Formula, Case, Functional, Remark, Result
(111)-oriented TiN terminated by a full monolayer of NH instead of the next plane of nitrogen, "reaction N-H* + HfCl4 → N-HfCl3* + HCl, 0.93 nm² cell", RPBE//r2SCAN+rVV10, r2SCAN+rVV10 missed its lab check on barriers, activation barrier (from the adsorbed state) 0.42 eV; transition-state energy (relative to the separated reactants) 0.79 eV
otherwise Cl-covered Si(001)-2×1, "reaction Si4H10(g) → Si2H5* + Si2H5* (dissociative adsorption) at the two atoms of one dimer (bare Si and bare Si), 2.36 nm² cell", RPBE//r2SCAN+rVV10, r2SCAN+rVV10 missed its lab check on barriers; a lower path may exist, activation barrier (from the adsorbed state) 0.60 eV; transition-state energy (relative to the separated reactants) 1.02 eV; reverse barrier 2.00 eV; overall barrier (largest rise from any state to a later one) 1.02 eV
"amorphous Si3N4, surface groups: 4.3 NH2/nm² + 4.3 NH/nm²", "reaction RuO4 → RuO4* (in which the surface's Si-N bond parts), 1.16 nm² cell", HSE06-D3(BJ)//r2SCAN+rVV10, r2SCAN+rVV10 missed its lab check on barriers; an electron probably moves on adsorption; an unconfirmed saddle; its edge-sharing tetrahedra may be unusually reactive; its electronic state is in doubt; one patch of a glass that a learned potential made; the slab has a lower form, activation barrier (from the adsorbed state) 1.33 eV
a-Ta2O5 with a surface OH coverage of 4.7 per nm², "reaction O-H* + SiMe3(NMe2) → O-SiMe3* + HNMe2 (SiMe3(NMe2) = (dimethylamino)trimethylsilane), 1.27 nm² cell", rev-vdW-DF2//r2SCAN+rVV10, r2SCAN+rVV10 missed its lab check on barriers; a lower path may exist; one patch of a glass that a learned potential made; the slab has a lower form, activation barrier (from the adsorbed state) 0.43 eV; transition-state energy (relative to the separated reactants) -0.66 eV